Relaxed structures from a DFT study of F2 adsorbed on fluorinated anatase TiO2(101), with 5.2 terminal F and 5.2 bridging F per nm²

They can include metastable forms and reference structures, such as a clean host or a free molecule. Learned potentials proposed many of the starting structures, and made any amorphous part.

A slab (F26O84Ti48), relaxed in r2SCAN+rVV10 with the first 42 atoms held:
158
Lattice="11.3252 0 0 0 10.2475 0 0 0 32" pbc="T T F"
F 3.767 3.546 5.002
F 7.538 3.544 5.002
F 11.314 3.545 5
F 1.879 8.669 5.002
F 5.65 8.667 5.001
F 9.429 8.669 5.001
F 3.764 1.224 6.089
F 7.542 1.224 6.09
F 11.317 1.224 6.089
F 1.877 6.347 6.089
F 5.652 6.347 6.089
F 9.429 6.348 6.089
Ti 3.766 3.128 6.697
Ti 7.542 3.128 6.697
Ti 11.317 3.127 6.695
Ti 1.878 8.25 6.697
Ti 5.652 8.25 6.696
Ti 9.428 8.251 6.696
O 1.878 3.411 6.979
O 5.653 3.412 6.982
O 9.428 3.411 6.98
O 3.765 8.535 6.982
O 7.541 8.535 6.98
O 11.316 8.536 6.98
O 3.765 4.921 7.495
O 7.541 4.921 7.494
O 11.316 4.92 7.494
O 1.878 10.044 7.495
O 5.653 10.044 7.493
O 9.428 10.045 7.494
Ti 3.766 0.142 7.724
Ti 7.541 0.141 7.724
Ti 11.317 0.142 7.724
Ti 1.879 5.265 7.725
Ti 5.654 5.265 7.725
Ti 9.43 5.266 7.725
O 3.767 1.957 8.402
O 7.542 1.957 8.403
O 11.316 1.958 8.403
O 1.879 7.081 8.402
O 5.655 7.081 8.403
O 9.43 7.081 8.403
O 1.878 4.925 9.568
O 5.653 4.925 9.568
O 9.429 4.925 9.568
O 3.766 10.049 9.568
O 7.54 10.048 9.568
O 11.316 10.049 9.567
Ti 3.767 1.676 10.265
Ti 7.541 1.676 10.264
Ti 11.316 1.676 10.264
Ti 1.879 6.8 10.265
Ti 5.654 6.8 10.265
Ti 9.429 6.8 10.265
O 1.879 2.019 10.468
O 5.654 2.019 10.469
O 9.429 2.019 10.469
O 3.766 7.143 10.468
O 7.542 7.143 10.469
O 11.316 7.143 10.468
O 3.766 3.509 11.024
O 7.541 3.509 11.024
O 11.316 3.509 11.025
O 1.879 8.633 11.025
O 5.654 8.632 11.026
O 9.429 8.633 11.026
Ti 1.879 3.854 11.222
Ti 5.654 3.854 11.222
Ti 9.429 3.854 11.222
Ti 3.766 8.979 11.222
Ti 7.541 8.979 11.222
Ti 11.316 8.979 11.222
O 3.766 0.589 11.907
O 7.541 0.588 11.908
O 11.317 0.589 11.907
O 1.879 5.713 11.907
O 5.654 5.712 11.907
O 9.429 5.713 11.907
O 1.879 3.555 13.095
O 5.654 3.555 13.095
O 9.429 3.555 13.094
O 3.766 8.679 13.096
O 7.541 8.678 13.096
O 11.317 8.679 13.095
Ti 3.767 0.286 13.776
Ti 7.542 0.285 13.775
Ti 11.317 0.286 13.775
Ti 1.879 5.41 13.775
Ti 5.654 5.41 13.775
Ti 9.429 5.41 13.774
O 1.879 0.634 13.978
O 5.654 0.633 13.978
O 9.429 0.633 13.977
O 3.766 5.758 13.977
O 7.541 5.758 13.977
O 11.316 5.758 13.977
O 3.767 2.121 14.539
O 7.542 2.122 14.535
O 11.317 2.121 14.537
O 1.879 7.245 14.539
O 5.654 7.245 14.539
O 9.429 7.245 14.539
Ti 1.879 2.459 14.748
Ti 5.654 2.459 14.748
Ti 9.429 2.458 14.749
Ti 3.766 7.583 14.75
Ti 11.316 7.583 14.75
Ti 7.541 7.582 14.751
O 1.878 4.347 15.429
O 5.654 4.346 15.43
O 9.429 4.346 15.43
O 3.768 9.47 15.431
O 7.541 9.47 15.432
O 11.316 9.47 15.431
O 1.879 2.191 16.609
O 5.659 2.189 16.609
O 9.426 2.189 16.607
O 3.766 7.314 16.611
O 7.541 7.313 16.612
O 11.316 7.313 16.61
Ti 1.878 4.034 17.261
Ti 5.654 4.036 17.262
Ti 9.429 4.032 17.26
Ti 3.765 9.156 17.263
Ti 7.543 9.154 17.264
Ti 11.316 9.157 17.262
O 3.765 4.37 17.507
O 7.542 4.36 17.518
O 11.316 4.367 17.509
O 1.878 9.488 17.514
O 5.654 9.489 17.517
O 9.429 9.488 17.515
O 3.766 0.754 18.03
O 7.543 0.754 18.035
O 11.316 0.754 18.028
O 1.878 5.879 18.035
O 5.655 5.877 18.033
O 9.428 5.878 18.03
Ti 1.877 1.034 18.326
Ti 5.652 1.035 18.321
Ti 9.427 1.034 18.332
Ti 3.765 6.158 18.328
Ti 7.543 6.154 18.334
Ti 11.315 6.157 18.328
F 1.878 2.939 18.907
F 5.629 2.941 18.904
F 9.448 2.936 18.905
F 3.767 8.061 18.91
F 7.542 8.058 18.912
F 11.316 8.06 18.909
F 1.877 0.614 20.02
F 5.658 0.633 20.022
F 9.439 0.605 20.023
F 3.767 5.732 20.02
F 7.545 5.729 20.026
F 11.31 5.73 20.021
F 7.412 2.628 21.009
F 8.535 3.187 21.627

A slab (F26O84Ti48), relaxed in r2SCAN+rVV10 with the first 42 atoms held:
158
Lattice="11.3252 0 0 0 10.2475 0 0 0 32" pbc="T T F"
F 3.767 3.546 5.002
F 7.538 3.544 5.002
F 11.314 3.545 5
F 1.879 8.669 5.002
F 5.65 8.667 5.001
F 9.429 8.669 5.001
F 3.764 1.224 6.089
F 7.542 1.224 6.09
F 11.317 1.224 6.089
F 1.877 6.347 6.089
F 5.652 6.347 6.089
F 9.429 6.348 6.089
Ti 3.766 3.128 6.697
Ti 7.542 3.128 6.697
Ti 11.317 3.127 6.695
Ti 1.878 8.25 6.697
Ti 5.652 8.25 6.696
Ti 9.428 8.251 6.696
O 1.878 3.411 6.979
O 5.653 3.412 6.982
O 9.428 3.411 6.98
O 3.765 8.535 6.982
O 7.541 8.535 6.98
O 11.316 8.536 6.98
O 3.765 4.921 7.495
O 7.541 4.921 7.494
O 11.316 4.92 7.494
O 1.878 10.044 7.495
O 5.653 10.044 7.493
O 9.428 10.045 7.494
Ti 3.766 0.142 7.724
Ti 7.541 0.141 7.724
Ti 11.317 0.142 7.724
Ti 1.879 5.265 7.725
Ti 5.654 5.265 7.725
Ti 9.43 5.266 7.725
O 3.767 1.957 8.402
O 7.542 1.957 8.403
O 11.316 1.958 8.403
O 1.879 7.081 8.402
O 5.655 7.081 8.403
O 9.43 7.081 8.403
O 1.878 4.925 9.567
O 5.653 4.925 9.568
O 9.429 4.925 9.567
O 3.766 10.049 9.567
O 7.54 10.048 9.567
O 11.316 10.049 9.567
Ti 3.766 1.676 10.264
Ti 7.541 1.676 10.264
Ti 11.316 1.676 10.264
Ti 1.879 6.8 10.265
Ti 5.654 6.8 10.265
Ti 9.429 6.8 10.265
O 1.879 2.019 10.468
O 5.654 2.019 10.468
O 9.429 2.019 10.469
O 3.766 7.143 10.467
O 7.542 7.143 10.468
O 11.317 7.143 10.468
O 3.766 3.509 11.025
O 7.541 3.509 11.024
O 11.316 3.509 11.024
O 1.879 8.633 11.025
O 5.654 8.632 11.025
O 9.429 8.633 11.025
Ti 1.879 3.855 11.222
Ti 5.654 3.854 11.221
Ti 9.429 3.854 11.221
Ti 3.766 8.979 11.221
Ti 7.541 8.979 11.222
Ti 11.316 8.979 11.221
O 3.766 0.588 11.907
O 7.541 0.588 11.907
O 11.317 0.589 11.907
O 1.879 5.713 11.907
O 5.654 5.713 11.906
O 9.429 5.712 11.906
O 1.878 3.555 13.095
O 5.654 3.555 13.094
O 9.428 3.554 13.094
O 3.766 8.678 13.095
O 7.542 8.679 13.095
O 11.317 8.679 13.095
Ti 3.766 0.285 13.774
Ti 7.541 0.286 13.775
Ti 11.316 0.286 13.774
Ti 1.879 5.41 13.774
Ti 5.654 5.41 13.774
Ti 9.429 5.41 13.774
O 1.878 0.633 13.978
O 5.653 0.633 13.976
O 9.429 0.634 13.977
O 3.766 5.759 13.976
O 7.541 5.757 13.977
O 11.317 5.757 13.976
O 3.765 2.122 14.534
O 7.541 2.121 14.538
O 11.317 2.121 14.538
O 1.879 7.245 14.538
O 5.654 7.245 14.538
O 9.429 7.245 14.537
Ti 1.879 2.459 14.748
Ti 5.652 2.458 14.748
Ti 9.429 2.459 14.747
Ti 3.767 7.583 14.75
Ti 7.541 7.583 14.749
Ti 11.317 7.582 14.748
O 1.883 4.347 15.431
O 5.651 4.346 15.429
O 9.43 4.347 15.428
O 3.767 9.47 15.431
O 7.54 9.47 15.43
O 11.315 9.469 15.43
O 1.883 2.19 16.609
O 5.647 2.189 16.607
O 9.428 2.191 16.608
O 3.767 7.313 16.611
O 7.542 7.314 16.609
O 11.316 7.313 16.609
Ti 1.879 4.034 17.261
Ti 5.655 4.033 17.26
Ti 9.429 4.034 17.259
Ti 3.767 9.156 17.262
Ti 7.54 9.156 17.262
Ti 11.314 9.155 17.261
O 3.767 4.356 17.527
O 7.543 4.37 17.503
O 11.316 4.369 17.506
O 1.878 9.487 17.512
O 5.653 9.488 17.515
O 9.427 9.487 17.513
O 3.766 0.755 18.033
O 7.54 0.753 18.029
O 11.314 0.753 18.026
O 1.881 5.877 18.033
O 5.653 5.878 18.028
O 9.43 5.879 18.034
Ti 1.876 1.03 18.323
Ti 5.652 1.035 18.329
Ti 9.426 1.035 18.325
Ti 3.768 6.156 18.332
Ti 7.542 6.157 18.326
Ti 11.317 6.157 18.327
F 1.848 2.936 18.907
F 5.694 2.938 18.901
F 9.428 2.94 18.906
F 3.765 8.062 18.908
F 7.539 8.06 18.908
F 11.316 8.06 18.908
F 1.874 0.613 20.018
F 5.651 0.615 20.023
F 9.429 0.615 20.019
F 3.774 5.748 20.028
F 7.537 5.728 20.018
F 11.319 5.731 20.019
F 3.598 2.907 20.834
F 4.735 3.162 21.606

A slab (F26O84Ti48), relaxed in r2SCAN+rVV10 with the first 42 atoms held:
158
Lattice="11.3252 0 0 0 10.2475 0 0 0 32" pbc="T T F"
F 3.767 3.546 5.002
F 7.538 3.544 5.002
F 11.314 3.545 5
F 1.879 8.669 5.002
F 5.65 8.667 5.001
F 9.429 8.669 5.001
F 3.764 1.224 6.089
F 7.542 1.224 6.09
F 11.317 1.224 6.089
F 1.877 6.347 6.089
F 5.652 6.347 6.089
F 9.429 6.348 6.089
Ti 3.766 3.128 6.697
Ti 7.542 3.128 6.697
Ti 11.317 3.127 6.695
Ti 1.878 8.25 6.697
Ti 5.652 8.25 6.696
Ti 9.428 8.251 6.696
O 1.878 3.411 6.979
O 5.653 3.412 6.982
O 9.428 3.411 6.98
O 3.765 8.535 6.982
O 7.541 8.535 6.98
O 11.316 8.536 6.98
O 3.765 4.921 7.495
O 7.541 4.921 7.494
O 11.316 4.92 7.494
O 1.878 10.044 7.495
O 5.653 10.044 7.493
O 9.428 10.045 7.494
Ti 3.766 0.142 7.724
Ti 7.541 0.141 7.724
Ti 11.317 0.142 7.724
Ti 1.879 5.265 7.725
Ti 5.654 5.265 7.725
Ti 9.43 5.266 7.725
O 3.767 1.957 8.402
O 7.542 1.957 8.403
O 11.316 1.958 8.403
O 1.879 7.081 8.402
O 5.655 7.081 8.403
O 9.43 7.081 8.403
O 1.878 4.925 9.567
O 5.653 4.925 9.568
O 9.429 4.925 9.567
O 3.766 10.049 9.567
O 7.54 10.048 9.567
O 11.316 10.049 9.567
Ti 3.767 1.676 10.265
Ti 7.542 1.676 10.264
Ti 11.316 1.676 10.264
Ti 1.879 6.8 10.265
Ti 5.654 6.8 10.265
Ti 9.429 6.8 10.265
O 1.879 2.019 10.468
O 5.654 2.019 10.468
O 9.429 2.019 10.469
O 3.766 7.143 10.467
O 7.541 7.143 10.468
O 11.316 7.143 10.468
O 3.766 3.509 11.024
O 7.541 3.509 11.024
O 11.316 3.509 11.024
O 1.879 8.633 11.025
O 5.654 8.632 11.025
O 9.429 8.633 11.025
Ti 1.879 3.854 11.221
Ti 5.654 3.854 11.222
Ti 9.429 3.854 11.221
Ti 3.766 8.979 11.222
Ti 7.541 8.979 11.222
Ti 11.316 8.979 11.222
O 3.767 0.588 11.907
O 7.542 0.588 11.907
O 11.317 0.589 11.907
O 1.879 5.713 11.906
O 5.653 5.713 11.907
O 9.429 5.712 11.906
O 1.879 3.555 13.094
O 5.654 3.556 13.094
O 9.43 3.555 13.094
O 3.766 8.678 13.095
O 7.541 8.678 13.095
O 11.316 8.679 13.095
Ti 3.767 0.285 13.775
Ti 7.542 0.286 13.774
Ti 11.317 0.286 13.775
Ti 1.879 5.41 13.774
Ti 5.653 5.41 13.774
Ti 9.428 5.41 13.774
O 1.879 0.634 13.977
O 5.654 0.633 13.977
O 9.429 0.634 13.977
O 3.766 5.759 13.977
O 7.54 5.758 13.975
O 11.316 5.758 13.977
O 3.767 2.122 14.534
O 7.542 2.122 14.537
O 11.317 2.122 14.538
O 1.878 7.245 14.539
O 5.653 7.245 14.539
O 9.429 7.245 14.538
Ti 1.88 2.459 14.747
Ti 5.654 2.458 14.749
Ti 9.429 2.459 14.748
Ti 7.541 7.582 14.749
Ti 11.316 7.583 14.749
Ti 3.766 7.583 14.75
O 1.879 4.346 15.429
O 5.652 4.346 15.43
O 9.426 4.347 15.428
O 3.765 9.47 15.432
O 7.542 9.47 15.43
O 11.318 9.47 15.431
O 1.884 2.189 16.608
O 5.652 2.189 16.607
O 9.431 2.191 16.608
O 3.765 7.314 16.611
O 7.54 7.313 16.609
O 11.315 7.314 16.61
Ti 1.877 4.036 17.261
Ti 5.652 4.031 17.26
Ti 9.427 4.034 17.26
Ti 3.768 9.155 17.264
Ti 7.542 9.157 17.261
Ti 11.317 9.157 17.262
O 3.765 4.36 17.518
O 7.54 4.366 17.51
O 11.313 4.37 17.505
O 1.88 9.491 17.516
O 5.654 9.488 17.513
O 9.43 9.488 17.513
O 3.769 0.754 18.039
O 7.543 0.755 18.023
O 11.317 0.755 18.03
O 1.878 5.878 18.03
O 5.652 5.877 18.031
O 9.427 5.879 18.034
Ti 1.879 1.038 18.322
Ti 5.655 1.032 18.333
Ti 9.428 1.034 18.325
Ti 3.765 6.155 18.331
Ti 7.538 6.158 18.327
Ti 11.314 6.158 18.326
F 1.853 2.943 18.901
F 5.663 2.934 18.906
F 9.428 2.939 18.906
F 3.767 8.059 18.91
F 7.54 8.061 18.908
F 11.318 8.061 18.909
F 1.881 0.631 20.023
F 5.681 0.596 20.021
F 9.425 0.613 20.018
F 3.764 5.73 20.023
F 7.535 5.732 20.02
F 11.317 5.731 20.018
F 3.583 2.333 21.096
F 4.596 3.167 21.584

A slab (F26O84Ti48), relaxed in r2SCAN+rVV10 with the first 42 atoms held:
158
Lattice="11.3252 0 0 0 10.2475 0 0 0 32" pbc="T T F"
F 3.767 3.546 5.002
F 7.538 3.544 5.002
F 11.314 3.545 5
F 1.879 8.669 5.002
F 5.65 8.667 5.001
F 9.429 8.669 5.001
F 3.764 1.224 6.089
F 7.542 1.224 6.09
F 11.317 1.224 6.089
F 1.877 6.347 6.089
F 5.652 6.347 6.089
F 9.429 6.348 6.089
Ti 3.766 3.128 6.697
Ti 7.542 3.128 6.697
Ti 11.317 3.127 6.695
Ti 1.878 8.25 6.697
Ti 5.652 8.25 6.696
Ti 9.428 8.251 6.696
O 1.878 3.411 6.979
O 5.653 3.412 6.982
O 9.428 3.411 6.98
O 3.765 8.535 6.982
O 7.541 8.535 6.98
O 11.316 8.536 6.98
O 3.765 4.921 7.495
O 7.541 4.921 7.494
O 11.316 4.92 7.494
O 1.878 10.044 7.495
O 5.653 10.044 7.493
O 9.428 10.045 7.494
Ti 3.766 0.142 7.724
Ti 7.541 0.141 7.724
Ti 11.317 0.142 7.724
Ti 1.879 5.265 7.725
Ti 5.654 5.265 7.725
Ti 9.43 5.266 7.725
O 3.767 1.957 8.402
O 7.542 1.957 8.403
O 11.316 1.958 8.403
O 1.879 7.081 8.402
O 5.655 7.081 8.403
O 9.43 7.081 8.403
O 1.875 4.925 9.569
O 5.649 4.924 9.562
O 9.426 4.926 9.57
O 3.767 10.047 9.567
O 7.539 10.046 9.568
O 11.314 10.048 9.566
Ti 3.765 1.669 10.272
Ti 7.535 1.669 10.272
Ti 11.312 1.669 10.265
Ti 1.877 6.802 10.264
Ti 5.654 6.805 10.268
Ti 9.425 6.802 10.264
O 1.874 2.017 10.469
O 5.649 2.015 10.469
O 9.425 2.017 10.47
O 3.763 7.143 10.463
O 7.543 7.147 10.462
O 11.314 7.143 10.465
O 3.761 3.507 11.023
O 7.537 3.507 11.019
O 11.312 3.508 11.025
O 1.877 8.633 11.026
O 5.653 8.635 11.028
O 9.426 8.633 11.034
Ti 9.424 3.849 11.218
Ti 1.874 3.85 11.217
Ti 5.65 3.866 11.207
Ti 3.763 8.983 11.221
Ti 7.542 8.988 11.225
Ti 11.314 8.978 11.228
O 3.755 0.578 11.912
O 7.536 0.58 11.914
O 11.309 0.584 11.906
O 1.871 5.717 11.911
O 5.662 5.724 11.893
O 9.428 5.717 11.913
O 1.866 3.555 13.094
O 5.648 3.575 13.075
O 9.418 3.553 13.093
O 3.775 8.656 13.09
O 7.526 8.663 13.102
O 11.319 8.669 13.094
Ti 3.755 0.268 13.806
Ti 7.528 0.274 13.813
Ti 11.308 0.268 13.778
Ti 1.887 5.389 13.774
Ti 5.653 5.386 13.772
Ti 9.417 5.396 13.774
O 3.769 5.774 13.93
O 1.861 0.629 13.968
O 5.642 0.601 13.981
O 9.426 0.631 13.968
O 7.536 5.773 13.96
O 11.316 5.755 13.966
O 3.753 2.113 14.501
O 7.532 2.118 14.507
O 11.307 2.118 14.562
O 1.878 7.232 14.587
O 9.423 7.236 14.579
O 5.654 7.266 14.598
Ti 5.639 2.461 14.741
Ti 1.871 2.441 14.757
Ti 9.419 2.438 14.751
Ti 3.758 7.598 14.754
Ti 7.546 7.614 14.764
Ti 11.312 7.584 14.783
O 1.898 4.338 15.44
O 9.45 4.335 15.43
O 5.641 4.374 15.413
O 3.695 9.447 15.44
O 11.3 9.453 15.423
O 7.573 9.475 15.457
O 5.636 2.208 16.533
O 1.912 2.162 16.602
O 9.358 2.161 16.608
O 3.783 7.188 16.587
O 7.529 7.258 16.613
O 11.313 7.294 16.613
Ti 5.657 3.886 17.23
Ti 1.897 3.99 17.278
Ti 9.414 4.01 17.269
O 5.638 9.044 17.347
Ti 11.293 9.174 17.278
O 7.54 4.38 17.446
Ti 3.788 9.231 17.351
Ti 7.449 9.232 17.37
O 11.323 4.335 17.504
O 1.824 9.458 17.529
O 9.418 9.529 17.502
O 3.797 4.3 17.558
O 11.307 0.78 17.983
O 9.436 5.847 18.035
O 1.894 5.85 18.008
O 3.759 0.632 18.09
O 5.657 5.909 18.053
O 7.461 0.637 18.293
Ti 7.532 6.13 18.336
Ti 11.323 6.146 18.311
Ti 1.927 0.98 18.364
Ti 9.415 0.996 18.358
Ti 3.793 6.116 18.353
F 1.869 2.903 18.912
F 5.927 2.945 18.935
F 9.373 2.927 18.908
F 3.652 8.009 18.896
F 7.667 8.017 18.91
F 11.258 8.046 18.9
Ti 6.024 1.19 19.83
F 1.785 0.543 20.043
F 9.605 0.57 20.038
F 7.529 5.646 20.015
F 0.031 5.728 20.005
F 3.775 5.676 20.042
F 5.763 9.706 19.994
F 4.541 1.671 20.624
F 7.232 1.582 21

A slab (F26O84Ti48, net moment 2 μB), relaxed in r2SCAN+rVV10 with the first 42 atoms held:
158
Lattice="11.3252 0 0 0 10.2475 0 0 0 32" pbc="T T F"
F 3.767 3.546 5.002
F 7.538 3.544 5.002
F 11.314 3.545 5
F 1.879 8.669 5.002
F 5.65 8.667 5.001
F 9.429 8.669 5.001
F 3.764 1.224 6.089
F 7.542 1.224 6.09
F 11.317 1.224 6.089
F 1.877 6.347 6.089
F 5.652 6.347 6.089
F 9.429 6.348 6.089
Ti 3.766 3.128 6.697
Ti 7.542 3.128 6.697
Ti 11.317 3.127 6.695
Ti 1.878 8.25 6.697
Ti 5.652 8.25 6.696
Ti 9.428 8.251 6.696
O 1.878 3.411 6.979
O 5.653 3.412 6.982
O 9.428 3.411 6.98
O 3.765 8.535 6.982
O 7.541 8.535 6.98
O 11.316 8.536 6.98
O 3.765 4.921 7.495
O 7.541 4.921 7.494
O 11.316 4.92 7.494
O 1.878 10.044 7.495
O 5.653 10.044 7.493
O 9.428 10.045 7.494
Ti 3.766 0.142 7.724
Ti 7.541 0.141 7.724
Ti 11.317 0.142 7.724
Ti 1.879 5.265 7.725
Ti 5.654 5.265 7.725
Ti 9.43 5.266 7.725
O 3.767 1.957 8.402
O 7.542 1.957 8.403
O 11.316 1.958 8.403
O 1.879 7.081 8.402
O 5.655 7.081 8.403
O 9.43 7.081 8.403
O 1.878 4.922 9.568
O 5.652 4.921 9.562
O 9.428 4.923 9.569
O 3.766 10.047 9.564
O 7.543 10.046 9.565
O 11.316 10.046 9.569
Ti 3.765 1.683 10.279
Ti 7.541 1.683 10.28
Ti 11.316 1.664 10.267
Ti 1.878 6.796 10.268
Ti 5.656 6.801 10.27
Ti 9.429 6.796 10.268
O 1.876 2.017 10.473
O 5.653 2.019 10.472
O 9.431 2.016 10.474
O 3.764 7.145 10.457
O 7.546 7.148 10.457
O 11.317 7.147 10.458
O 3.762 3.508 11.028
O 7.544 3.508 11.025
O 11.315 3.506 11.023
O 1.881 8.63 11.032
O 5.656 8.636 11.019
O 9.428 8.631 11.036
Ti 1.87 3.859 11.221
Ti 5.654 3.87 11.213
Ti 9.435 3.857 11.221
Ti 3.765 8.994 11.182
Ti 7.544 9 11.187
Ti 11.317 8.973 11.232
O 3.759 0.574 11.91
O 7.544 0.575 11.911
O 11.316 0.574 11.916
O 1.862 5.709 11.909
O 5.662 5.722 11.89
O 9.446 5.71 11.91
O 1.862 3.551 13.101
O 5.654 3.573 13.079
O 9.436 3.551 13.1
O 11.319 8.648 13.102
O 3.781 8.652 13.074
O 7.531 8.657 13.085
Ti 3.766 0.274 13.812
Ti 7.537 0.279 13.821
Ti 11.315 0.255 13.791
Ti 1.885 5.377 13.785
Ti 5.659 5.392 13.783
Ti 9.425 5.38 13.783
O 3.769 5.779 13.873
O 7.546 5.784 13.892
O 1.872 0.615 13.983
O 5.65 0.606 13.98
O 9.433 0.617 13.981
O 11.318 5.774 13.953
O 3.76 2.108 14.498
O 7.543 2.111 14.502
O 11.315 2.103 14.568
O 1.9 7.208 14.645
Ti 3.764 7.61 14.643
Ti 5.649 2.458 14.732
O 5.656 7.213 14.662
O 9.41 7.213 14.651
Ti 7.548 7.625 14.657
Ti 1.876 2.437 14.761
Ti 9.432 2.436 14.76
Ti 11.319 7.567 14.791
O 1.916 4.325 15.444
O 9.429 4.322 15.436
O 5.653 4.376 15.418
O 3.736 9.414 15.428
O 7.559 9.438 15.444
O 11.311 9.437 15.431
O 5.649 2.206 16.527
O 1.928 2.15 16.607
O 9.367 2.151 16.614
O 3.742 7.088 16.571
O 7.575 7.147 16.593
O 11.322 7.271 16.618
Ti 5.665 3.88 17.231
Ti 1.906 3.979 17.287
Ti 9.416 3.989 17.276
O 5.655 8.913 17.299
Ti 11.309 9.168 17.291
Ti 3.848 9.234 17.355
Ti 7.417 9.254 17.384
O 0.002 4.334 17.511
O 7.542 4.331 17.514
O 1.861 9.442 17.512
O 9.418 9.498 17.496
O 3.804 4.27 17.593
O 11.319 0.735 18
O 1.917 5.846 18.014
O 9.421 5.854 18.026
O 3.804 0.619 18.091
O 5.664 5.898 18.063
O 7.452 0.632 18.26
Ti 1.943 0.952 18.338
Ti 9.431 0.965 18.345
Ti 0.004 6.127 18.296
Ti 3.808 6.056 18.426
Ti 7.528 6.07 18.414
F 1.866 2.883 18.909
F 9.414 2.9 18.911
F 3.685 7.969 18.879
F 7.648 7.981 18.892
F 11.283 8.036 18.901
F 5.867 2.918 18.95
Ti 5.968 1.174 19.823
F 5.741 9.677 19.933
F 1.828 0.53 20.023
F 9.569 0.543 20.031
F 0.02 5.715 19.994
F 3.779 5.619 20.111
F 7.549 5.597 20.091
F 4.515 1.621 20.68
F 7.201 1.543 20.974
